Simulation summary

Within PBE, orthorhombic HAlO2 (space group Pnnm) is found to have an E − E(Pa-3) of -138.6 meV/atom.
Within revTPSS, cubic MgO2 (magnesium peroxide) (space group Fm-3m) (remark: doubtful: it includes the strain energy of another functional's geometry) is found to have an E − E(Pa-3) of 693.5 meV/atom.
Within PET-OMat-S+D3(BJ) (machine-learned potential), rutile magnesium fluoride (space group P4_2/mnm) is found to have an E − E(Pa-3) of -50.38 meV/atom.
trigonal PtBi2 (platinum dibismuthide) (space group P-3m1) (initially C2/m) was studied in SevenNet-l3i5 (machine-learned potential), where its E − E(Pa-3) equals 31.98 meV/atom.